First-principles data

| Compound | Symmetry | Case | Functional | Calculated E_gap [eV] |
|---|---|---|---|---|
| BaHgAsF | P4/nmm | (100) facet, 6.7 Å slab | PBEsol+D3(BJ) | 0.6 |